Simulation summary

Crystal, Symmetry, System, Method, Remark, Result
α-cristobalite SiO2(101) with a single-silanol density of 4.9 nm⁻², -, "reaction Ga-O-H* + Sn(NMe2)4 → Ga-O-Sn(NMe2)3* + HNMe2 (next cycle's ligand exchange; following O-H* + GaMe3 → O-GaMe2* + CH4 and then O-GaMe2* + H2O → O-GaMe(OH)* + CH4 and then O-GaMe(OH)* + H2O → O-Ga(OH)2* + CH4; the grafted Ga is bonded to one O and one OH of the surface), 1.63 nm² cell", HSE06-D3(BJ)//r²SCAN+rVV10, not checked against measurements; includes a rearrangement of the surface; the starting surface has a lower form, reactant adsorption energy (negative if bound) -1.93 eV
Ga-Zn-O in the amorphous phase (Ga:Zn at. ratio 1:2), -, "Zn atom (bonded to 4 O; to 3 O without the defect; 2.57 Å from the defect) at interstitial H (charge -1; as a hydroxyl; nearest metals Zn at 2.4 Å, Zn at 2.6 Å, Zn at 2.6 Å, Zn at 2.6 Å and Zn at 2.7 Å)", LAK on r²SCAN geometries, "such values missed their lab check; a learned potential made the glass; metals trap two of the electrons, and in HSE06 such forms are almost never as stable as charge +1; includes a lasting rearrangement of the glass", ⁶⁷Zn C_Q -29.2 MHz
rutile GeO2, P42/mnm, "point defect Be_i, in the lowest form on its migration path", HSE06, not checked against measurements, "defect relaxation volume in charge state +2 at E_F = E_VBM 7.2 Å3; relaxation volume at charge +2, Fermi level at the bottom of the conduction band 24.1 Å3"
layered hexagonal (held flat) GaN with Zn on 16.7% of the cation sites and Sn on 16.7% of the cation sites, -, "stress-free, one quasi-random Ga32Zn8Sn8N48 cell", r2SCAN, not checked against measurements, lattice parameter a 3.371 angstrom; lattice parameter c 4.830 angstrom
Rh interstitial in a-TeO2, -, Fermi level at mid-gap, r²SCAN+rVV10 on r²SCAN geometries, not checked against measurements; a learned potential made the glass; no lower charge was tried, energetically favoured charge state 1 e
AuAl2, Fm-3m, "He trapped at a vacancy of Au, He next to 8 Al and 5 Au, including the vacancy's formation, He taken from He gas, removed Au referred to the pure element", RPBE on rescaled r²SCAN geometries, not checked against measurements; a site further from the vacancy may bind it more, E_sol (no ZPE) 3.86 eV; energy of solution corrected for zero-point vibrations using r2SCAN frequencies 3.95 eV
interstitial H in amorphous In2O3 (in cells of 150 atoms), -, "charge -1, as a hydroxyl whose O is bonded to In at 2.31 Å, In at 2.31 Å, In at 2.32 Å, with the next O 1.61 Å from H", r2SCAN, a learned potential made the glass; this method's wavenumbers just missed their lab check, O-H stretching mode frequency (harmonic) 2823 1/cm; R_O-H 1.010 angstrom; net charge on H by Bader partitioning 0.60 e
outward migration of B at the FM Ni(100) surface, -, "1.8 B atoms/nm², from its most stable site 2.15 to 4.3 Å deep to that up to 2.15 Å deep", RPBE on rescaled rev-vdW-DF2 geometries, "not checked against measurements; a whole plane shifted sideways, so it may depend on the slab's size; the saddle leads to a state with a displaced host atom", overall energy barrier without zero-point correction 0.89 eV
hexagonal La2O3, P-3m1, "Si_La-H_i, charge +1, spin 1/2, about C1 symmetry, nucleus: La with 7 O at 2.40 to 2.85 Å, 3.84 Å from the atom with the most spin", r²SCAN on HSE06 geometries, this charge is never the stable one; probably depends on the cell's size, site spin magnetisation (Voronoi-cell integration) 0.131 electrons
surface reaction CH3CH(CH3)OH_ads → CH3C(CH3)OH_ads + H_ads on Ru(0001) with 2.9 × 10¹⁴ cm⁻² of preadsorbed CH2CHCH2, -, 1.02 nm² cell, harmonic transition-state theory on optB88-vdW//rev-vdW-DF2, "the same calculation in rev-vdW-DF2 missed its lab check on clean surfaces' barriers; any barrier to entering the layer is left out; may be too fast, as any rise to the separated fragments isn't counted", "log10 of the reactive uptake coefficient at 300 °C, excluding site blocking by the layer -6.0"
surface reaction CH3OH_ads → CH2OH_ads + H_ads on Mo(110) with 4.5 × 10¹⁴ cm⁻² of preadsorbed N(CH3)2, -, 1.12 nm² cell, harmonic transition-state theory on r²SCAN+rVV10//rev-vdW-DF2, "the same calculation in rev-vdW-DF2 missed its lab check on clean surfaces' barriers; the layer rearranges into a higher form than its reference, and a lower one may exist", "base-10 logarithm of the forward reaction rate constant in s⁻¹ at 200 °C 6.9; base-10 logarithm of the forward reaction rate constant in s⁻¹ at 300 °C 7.8; base-10 logarithm of the forward reaction rate constant in s⁻¹ at 400 °C 8.4; lg(k_rev/s⁻¹) at 300 °C, site-normalised, unit coverages 3.1; log10 of the reactive uptake coefficient at 300 °C, excluding site blocking by the layer -5.0"
the aqueous cleavage of the Si-H bond of SiH2(GeH3)-H (a cluster model of SiGe) by NH2O⁻, -, "3 further explicit waters, etchant at 1 mol/L, associative path", B3LYP-D4/C-PCM, this method missed its lab check, ΔG(lower → upper point) at T = 25 °C using the barrier-determining pair from ωB97M-V 80.6 kJ mol⁻¹
reaction Hf(cyclo[CCHCHCHCH])CpCl2* → HfCpCl2* + cyclo[CCHCHCHCH]* on Hf/N-terminated HfN(100), -, -, rev-vdW-DF2, this method puts whole depositions too far uphill, reaction energy with each species adsorbed separately 0.57 eV
monoclinic ZrO2, P21/c, "Mg on Zr's site next to Ti on Zr's site, charge -1, spin 1/2, about C1 symmetry, nucleus: Zr with 7 O at 2.06 to 2.26 Å, 2.26 Å from the atom with the most spin", r²SCAN on HSE06 geometries, this charge is never the stable one; the isotropic part lacks core polarization; in a test radical the isotropic part was over 25% off the all-electron value, anisotropic component (A∥ − A_iso)/2 of the ⁹¹Zr hyperfine tensor 0.33 MHz
perovskite CaTiO3 with 3 Nd for Ca and 3 Al for Ti in 8 formula units, -, "one quasi-random cell, stress-free, space group P1, pseudocubic axes a ≤ b ≤ c", r²SCAN+rVV10, "not checked against measurements; the perovskite cell's tilts and polarity may come from its cation order; the cell is polar, so this may be a frozen ferroelectric's response; includes local shifts around the defects", ionic polarization P_ion (nominal charges) 5.9 μC cm⁻²
reaction Ni(tmeda)Cl2* → Ni(CH3N(CH3)CH2CHN(CH3)CH3)Cl2* + H* on Ni/Si-terminated NiSi(010) (axes b < a < c), -, tmeda: tetramethylethylenediamine, r²SCAN+rVV10//rev-vdW-DF2, "the same calculation in rev-vdW-DF2 missed its lab check; the surface itself rearranges; may be bound too weakly, as this method favours another spin; the path may rise further; a lower path, on which other bonds change too, may exist; it probably has a faster way to split; only an estimate, as no saddle converged; further bonds break past the saddle", "E_TS − E_IS, with the adsorbed reactant as initial state 1.50 eV; E_TS − E(gas-phase reactant) -1.08 eV"
InSb (F-43m) with Mg on 1.56% of the In sites (2.3×10²⁰ cm⁻³), -, "periodic array of neutral dopants, at the undoped r2SCAN+rVV10 lattice, no spin-orbit coupling", r2SCAN, not checked against measurements, valence band maximum relative to the Fermi level in the undoped crystal with the same hole density and a uniform neutralising background 0.127 eV
Lu/Ta-substituted TiO2 with the α-PbO2 crystal structure (1 Ti-site Lu and 1 Ti-site Ta per 16 f.u.), -, "lowest arrangement found, stress-free, space group P1", r²SCAN+rVV10, not checked against measurements; the α-PbO2-type cell's phonons weren't tested, average Ti–ligand bond length 1.940 angstrom; effective coordination number (ECN) of titanium 5.5; average Ta–ligand bond length 1.977 angstrom; effective coordination number (ECN) of tantalum 5.7; average Lu–ligand bond length 2.145 angstrom; effective coordination number (ECN) of lutetium 5.8
TaC, Fm-3m, "lanthanum diffusion by exchange with a vacancy, on Ta's site, paired with a vacancy of Ta", r2SCAN, -, "lanthanum Bader net charge in the minimum-energy state 1.46 e; m_La, lowest-energy state 0 Bohr magnetons; relaxation volume Ω_rel of the lowest-energy state 11.7 Å3; d_min(La-C) in the lowest-energy configuration 2.40 angstrom"
bilayer of WSiGeN4 (N-Si-N-W-N-Ge-N from the bottom) on WSi2N4 in AbBcBbA AcCbCcA stacking, -, "sites lettered from the bottom, anions in capitals, strained to a common lattice", HSE06-D3(BJ) on r²SCAN+rVV10 geometries, not checked against measurements, "out-of-plane potential difference (top minus bottom, in vacuum) -559.3 mV"
gaseous SbMe2(OSiMe3), -, name: dimethyl(trimethylsiloxo)antimony, ωB97M-V//ωB97X-D3(BJ), -, energy change of the cation on relaxation from the neutral geometry -0.52 eV
splitting of surface-bound MoOI2 into surface-bound MoI2 and one oxygen adatom on the molybdenum/silicon-terminated (110) face of tetragonal MoSi2, -, -, RPBE//rev-vdW-DF2, this method puts whole depositions too far uphill, reaction energy with each species adsorbed separately 0.29 eV
ordered Hf0.5Zr0.5O2, Pc, "point defect N_i, net spin 1 μB at charge -2 and 0 μB at charge -3", HSE06, "one charge is never the lowest (negative U); the same atoms are lower as another defect; the host also self-traps holes; from an extrapolated curve; such barriers missed their lab check, and real ones can be far lower", "classical hole-capture energy barrier from the crossing of the configuration-coordinate curves, initial charge -3 0.46 eV"
W, Im-3m, "ordered alloy formed by replacing 1 out of every 16 W atoms with S, neutral W15S cell of symmetry P4mm, in tension along [100], other stresses relaxed", PBEsol, "the cell distorts with no load, and only one orientation of that was followed", true stress in tension at 1% strain 3.45 GPa; true stress in tension at 2.5% strain 8.16 GPa; true stress in tension at 5% strain 14.7 GPa; true stress in tension at 7.5% strain 19.8 GPa; true stress in tension at 8.8% strain 21.6 GPa; true stress in tension at 10% strain 22.7 GPa
w-AlN, -, "point defect Na_Al, charge -1, spin 1/2, about Cs symmetry, nucleus: Al with 4 N at 1.87 to 1.91 Å, 1.91 Å from the atom with the most spin", PBEsol on HSE06 geometries, -, ²⁷Al C_Q 4.99 MHz; site spin magnetisation (Voronoi-cell integration) 0.002 electrons
HF-mediated cleavage of the Si–N bond in the Si-rich SiN_x cluster Si(SiH3)(NH2)2–NHSiH3 in aqueous solution, -, "3 further explicit waters, etchant at 1 mol/L, associative path", LC-ωPBE-D3(BJ)/SMD//B3LYP-D4, this method missed its lab check, "ΔG‡(TS1) vs. separated reactants (Si–F formation, 25 °C) 5.5 kJ mol⁻¹"
the reaction SiI3N(CH3)2* → N(CH3)2* + SiI3* on Si-terminated HfSi(210) (axes b < c < a), -, -, RPBE//rev-vdW-DF2, "an adsorbate has partly split; it probably has a faster way to split; only an estimate, as no saddle converged", "E_TS − E_IS, with the adsorbed reactant as initial state 0.52 eV"
solid Tm(C2H12B2N)3(thf) (C2H12B2N has SMILES [BH3-][N+]([BH3-])(C)C), -, "molecular crystal, space group P21/c, 4 formula units per primitive cell", r²SCAN+rVV10//rev-vdW-DF2, the same calculation in rev-vdW-DF2 missed its lab check on differences between like compounds, enthalpy of sublimation at 298 K 150.5 kJ mol⁻¹
Ga-Zn-O in the amorphous phase (Ga:Zn at. ratio 1:5), -, "O atom (bonded to 1 Ga and 3 Zn; 3.73 Å from the defect) at an O vacancy with one H 2.6 Å away (charge -1; as H on metal; the missing O was bonded to 1 Ga and 2 Zn; the metals nearest to the vacant site are Zn at 1.4 Å, Zn at 1.5 Å, Zn at 1.8 Å, Ga at 2.5 Å and Zn at 2.9 Å)", LAK on r²SCAN geometries, "such values missed their lab check; a learned potential made the glass; it may ionize in a larger cell; metals trap two of the electrons, and in HSE06 such forms are almost never as stable as charge +1", electric quadrupole coupling constant C_Q of the O-17 nucleus 2.80 MHz
ZnGaInO4, P2/m, "Sn_Ga-V_In, with its cations ordered, on the In site with 6 O neighbours at a mean 2.19 Å, net spin 2 μB at charge +2 and 1 μB at charge +1", DD-r²SCAN, the same atoms are lower as another defect, configuration-coordinate difference ΔQ between the q = +2 and q = +1 equilibrium geometries 3.06 amu^½ Å; maximum ionic displacement between the +2 and +1 charge states 0.20 angstrom
an O vacancy near the interface of amorphous Al2O3 on bixbyite In2O3(001), -, 5.2 Å into the amorphous Al2O3 from interface 1, HISS, one site in one model; one charge is only metastable; the defect moves or rebonds away from this site; a lower structure may be missing; the same calculation in HSE06 missed its lab check, +2/+1 ionization level above the VBM of bixbyite In2O3 5.66 eV; +2/0 ionization level above the VBM of bixbyite In2O3 5.28 eV
single Ni atom adsorbed at a close-packed step of Ag(100), -, -, RPBE, "the same calculation in r2SCAN+rVV10 missed its lab check on metal adatoms; the adatom is metastable, as it's lower once it enters or rearranges the surface; functionals disagree on its spin", "ΔE_ads at the bottom of the step, from the free atom (negative for exothermic adsorption) -2.654 eV"